Computed values

compound & space group & case & theory & remark & electron band mass [m0] & experiment \\
\hline
Ga2ScAlO6 & R-3 & - & WC & - & 0.39 & - \\
orthorhombic ordered Hf$_{0.25}$Ti$_{0.75}$O$_{2}$ & C222, orthorhombic & under uniaxial strain of +2.25% in the [100] direction, other dimensions fixed & LDA & - & 0.61 & - \\
tetragonal BaSrTi$_{2}$O$_{6}$ (BST50) & I4mm, tetragonal & biaxially strained by +2.4% in the (001) plane & GGA-PBE & - & 0.62 & - \\
SnSiS4 & P2 & - & PBE+D3 & doubtful & 1.63 & - \\
GaIn4P5 & Imm2 & at 0.5 GPa & GGA-PBEsol & - & 0.06 & - \\
BaPbHf2O6 & P4/mmm & - & SCAN & - & 0.84 & - \\
monoclinic ordered Sn$_{0.5}$Si$_{0.5}$O$_{2}$ & C2/m, monoclinic & - & GGA-PBEsol & - & 0.56 & - \\
orthorhombic ordered GeTe$_{0.5}$Se$_{0.5}$ & Pmc2$_{1}$, orthorhombic & - & rev-vdW-DF2 & - & 0.24 & - \\
GeSe (germanium selenide) & - & 2D form, in-plane ε$_{xx}$ = ε$_{yy}$ = +3% & PW91 & - & 0.26 & - \\
monoclinic Ta$_{3}$NbN$_{4}$O$_{4}$ & Cm, monoclinic & biaxially strained by -1% in the (100) plane & GLLB-SC & - & 1.61 & - \\
Pb2HfTiO6 & P4mm & -2% biaxial strain in the (001) plane & GGA-PBE & doubtful & 1.09 & - \\
tetragonal Li$_{2}$CdSiSe$_{4}$ & I$\bar{4}$, tetragonal & - & PBE+D4 & - & 0.26 & - \\
demicheleite-(Br) (BiSBr) & Pnma & +3.6% uniaxial strain along [010], other dimensions held & r2SCAN+rVV10 & - & 0.44 & - \\
cubic cesium calcium bromide & - & - & LAK & - & 0.35 & - \\
rhombohedral ordered Ge$_{0.25}$Si$_{0.75}$ & R3m, rhombohedral & -2.4% [0001] uniaxial strain & GFN1-xTB (tight binding) & doubtful: the gap is so narrow that the bands may be inverted & 0.32 & - \\
4H-silicon carbide & P6$_{3}$mc, hexagonal & biaxially strained by +0.5% in the (0001) plane & SCAN & - & 0.35 & unstrained SiC (4H, P63mc): electron mass = 0.36 m_e (300 K) \\
monoclinic CuGaSSe & Cc, monoclinic & 8 GPa & GGA-PBEsol & - & 0.11 & - \\
tetragonal Ba$_{2}$TiZrO$_{6}$ & P4/mmm, tetragonal & - & SCAN & - & 0.66 & - \\
GaAlN2 & P3m1 & -1% biaxial strain in the (0001) plane & GLLB-SC & - & 0.26 & - \\
monoclinic ScGaAl$_{4}$N$_{6}$ & Cm, monoclinic & - & GGA-PBE & - & 0.31 & - \\
SrAl2TiO6 & P4/mmm & - & TPSS & - & 0.89 & - \\
Sn3GeO8 & Pmmm & +1.5% shear strain between [001] and [010] & mBJ & - & 0.24 & - \\
orthorhombic ordered W$_{0.75}$Mo$_{0.25}$Se$_{2}$ & Pmm2, orthorhombic & +2.4% [010] uniaxial strain & GGA-PBE & doubtful & 0.77 & - \\
trigonal CdGe$_{2}$Br$_{6}$ & P$\bar{3}$m1, trigonal & - & rVV10 & - & 0.33 & - \\
HfZr$_{3}$Se$_{6}$S$_{2}$ & - & 2D form & GGA-PBEsol & - & 0.29 & - \\
monoclinic ordered Ge$_{2.5}$Si$_{0.5}$N$_{4}$ & Pm, monoclinic & - & LDA & - & 0.32 & - \\
orthorhombic ordered Sn$_{0.5}$Ge$_{0.5}$O$_{2}$ & Pnc2, orthorhombic & biaxially strained by +1.5% in the (001) plane & revTPSS & - & 0.17 & - \\
InGa3Al2N6 & Cm & +0.75% biaxial strain in the (001) plane & GGA-PBE & - & 0.18 & - \\
orthorhombic Ba$_{3}$ZrPbSnO$_{9}$ & Amm2, orthorhombic & - & GGA-PBEsol & - & 0.24 & - \\
rhombohedral ScGaO$_{3}$ & R32, rhombohedral & - & LDA & - & 0.45 & - \\
B4 magnesium sulfide & - & - & LDA & - & 0.24 & - \\
monoclinic Hf$_{2}$S$_{3}$O & P2$_{1}$, monoclinic & biaxially strained by +2.4% in the (001) plane & GGA-PBE & - & 0.93 & - \\